Simulation summary

[HSE06 on r²SCAN+rVV10 geometries] GaN (wurtzite), Y content 33.3% of cation sites, (0001) film at -3% biaxial strain, one quasi-random Ga32Y16N48 cell (remark: this method missed its lab check): computed E_gap (counting any defect levels) = 3.11 eV
[transition-state theory on r²SCAN+rVV10] amorphous WO3 with 4.1 OH/nm² (model of the native oxide on W), reaction Hf(NEtMe)4 → Hf(NEtMe)3* + NEtMe* (Hf(NEtMe)4 = tetrakis(ethylmethylamido)hafnium), 1.46 nm² cell, gas at 10 Pa (remark: this method missed its lab check on sticking probabilities; crowded by its periodic images; from a constrained structure, not a true saddle; one patch of a glass that a learned potential made; the product can fall back, so it assumes a further step that takes 1 s; with estimated vibrations): log10 of the net turnover frequency in s⁻¹ at 150 °C, neglecting competing reactions = 4.0, log10 of the net turnover frequency in s⁻¹ at 250 °C, neglecting competing reactions = 2.7, log10 of the net turnover frequency in s⁻¹ at 350 °C, neglecting competing reactions = -0.6, log10 of the net turnover frequency in s⁻¹ at 450 °C, neglecting competing reactions = -3.0
[transition-state theory on rev-vdW-DF2//r²SCAN+rVV10] OH-terminated amorphous SiO2 (4.1 OH nm⁻²), etch step (*O)3SiF + H2S(g) → (*O)2SiF(SH) + *OH (H2S breaking the Si-O back bond), at the Si that starts bonded to F at 1.58, O at 1.60, O at 1.61 and O at 1.63 Å, whose 1.63 Å bond breaks, 1.45 nm² cell (remark: r2SCAN+rVV10 missed its lab check on barriers; one patch of a glass that a learned potential made; one site of one small amorphous model; the reference surface relaxed to a lower form; the surface is metastable, as it has a lower form): log10 of the rate of passage through the TS in s⁻¹ per free site from the gas-phase reactant at 1 Torr and 25 °C = -21.6, log10 of the rate of passage through the TS in s⁻¹ per free site from the gas-phase reactant at 1 Torr and 250 °C = -11.5, log10 of the rate of passage through the TS in s⁻¹ per free site from the gas-phase reactant at 1 Torr and 600 °C = -6.0, log10 of the rate constant in s⁻¹ for reaction from the adsorbed state at 25 °C = -17.6, log10 of the rate constant in s⁻¹ for reaction from the adsorbed state at 250 °C = -5.1, log10 of the rate constant in s⁻¹ for reaction from the adsorbed state at 600 °C = 1.6
[RPBE//rev-vdW-DF2] the reaction RuCl(CO)* → RuCl* + CO* on Al-terminated RuAl(100) precovered with 5.6 I per nm², 1.07 nm² cell (remark: the barrier may be too high, as the path starts above the reactants' lowest state; the saddle has no imaginary mode on a rigid slab; the surface itself rearranges): forward activation barrier from the adsorbed reactant = 1.74 eV, transition-state energy relative to that on the clean surface, both referenced to the gas phase = 1.72 eV
[r²SCAN+rVV10//rev-vdW-DF2] the reaction Ta(C2H5)(CH3)3Cl* + H* → Ta(CH3)3Cl* + C2H6* on Al-terminated Al3Ta(110) (remark: this method puts whole depositions too far uphill): reaction energy for separately adsorbed reactants and products = -1.48 eV
[r²SCAN+rVV10] bare ruthenium(0001), reaction Ru(cymene)(chd) → C16H21Ru* + H* (by C-H scission; Ru(cymene)(chd) = (1,3-cyclohexadiene)(p-cymene)ruthenium) at a full inhibitor layer of aniline (bound by aniline → C6H6N* + ½ H2; 1.9 per nm²), 1.57 nm² cell (remark: not checked against measurements): energy of the transition state with respect to the separated reactants = -0.22 eV, transition-state energy relative to the adsorbed state = 0.98 eV, shift of the transition-state energy by the inhibitor, inhibited less uninhibited surface, each at its best site = 2.15 eV, ΔE, separated reactants → adsorbed products = -0.91 eV
[rev-vdW-DF2//r²SCAN+rVV10] (110) facet of MgF2, reaction Mg(HCOO)2* → Mg vacancy + Mg(HCOO)2(g) at a top Mg atom (originally bonded to 5 F), 1.58 nm² cell (remark: not checked against measurements; a state may be metastable): desorption energy (E_des) of the etch product = 4.66 eV
[r²SCAN+rVV10] HBr/cubic TaN(100) adsorption system (bare surface, distorted), coverage 0.65 per nm², reacted: split into Br (on Ta) and H (on Ta), 1 Br-H bond opened (remark: the thin slab distorts; the surface is metastable, as it has a lower form): minimum Br-Ta distance between adsorbate Br and surface Ta = 2.56 angstrom, minimum H-Ta distance between adsorbate H and surface Ta = 1.78 angstrom
[binary-encounter-Bethe (BEB) theory on Hartree-Fock orbitals with an ωB97M-V threshold] gaseous ZnMe(O2CH), name: (formato)(methyl)zinc (remark: not checked against measurements): k_iz (Maxwellian, T_e = 2 eV) = 1.3e-16 m³/s, k_iz (Maxwellian, T_e = 3 eV) = 1.2e-15 m³/s, k_iz (Maxwellian, T_e = 5 eV) = 9.3e-15 m³/s, k_iz (Maxwellian, T_e = 10 eV) = 5.5e-14 m³/s
[r²SCAN+rVV10] SiF4 adsorbed on bare anatase TiO2(101), coverage 0.86 per nm², intact (remark: at best metastable, as a reacted form is lower in r2SCAN+rVV10): E_def,surf = 0.85 eV, E_def(adsorbate) = 2.77 eV, interaction energy between the deformed adsorbate and the deformed surface = -4.43 eV, non-local van der Waals contribution to the adsorption energy = -0.30 eV, ZPE change on adsorption = 0.04 eV, highest harmonic ν̃ of the adsorbate = 1002 1/cm
[r2SCAN] interstitial H in amorphous In-Ga-Zn oxide (In:Ga:Zn = 2:1:2), charge 0, with H bonded to Zn at 1.75 Å, Zn at 1.82 Å, and 2.33 Å from the nearest O (remark: a learned potential made the glass): Bader charge of the hydrogen atom = -0.18 e
[r2SCAN] tetragonal ZrO2 in P42/nmc with La at 6.25% of the cation sites, compensating O vacancies at 1.56% and non-compensating O vacancies at 3.12% of the O sites, stress-free, one quasi-random Zr30La2O61 cell (remark: not checked against measurements): direction-averaged optical permittivity = 5.47
[ωB97M-V//ωB97X-D3(BJ)] gas-phase dissociation BCl2(NEt2)⁻ → BCl2⁻ + NEt2 (remark: not checked against measurements; the ion is at best metastable; a dipole-bound anion wouldn't show in this basis): ΔE of dissociation at 0 K = 3.23 eV
[ωB97M-V//ωB97X-D3(BJ)] gas-phase electron-impact dissociative ionization TiF4(AsH3) + e⁻ → AsH3⁺ + TiF4 + 2e⁻ (remark: not checked against measurements): thermodynamic energy threshold E_thr at 0 K = 9.82 eV
[r²SCAN+rVV10] clean W(110) surface after uptake of 28.3 O atoms/nm², reaction H2O(g) → O(surface) + H2(g), 0.85 nm² cell (remark: this method missed its lab check; a rebuilt layer, which a real surface needn't reach): avg. reaction energy, zero to current coverage = -1.02 eV
[r²SCAN ΔSCF] amorphous mixed oxide of indium, gallium and zinc in the atomic proportions 2:1:1, O atom (neighbours Zn at 1.90 Å (which has 4 O), Zn at 1.96 Å (4 O), Zn at 1.97 Å (3 O), In at 2.19 Å (6 O); H at 2.14 Å; 2.02 Å from the defect) at an O vacancy holding one H (charge -1; as H on metal; the missing O was bonded to 1 Ga and 2 Zn; nearest metals Zn at 1.6 Å, Ga at 1.6 Å, Zn at 2.2 Å, Zn at 2.6 Å and In at 3.3 Å) (remark: not checked against measurements; a learned potential made the glass; the structure isn't a minimum in HSE06; it may ionize in a larger cell; metals trap two of the electrons, and in HSE06 such forms are almost never as stable as charge +1; without the cell's charged background, about 0.2 eV higher per unit of positive charge): O 1s core-level binding energy shift relative to the O average in the defect-free film = -0.45 eV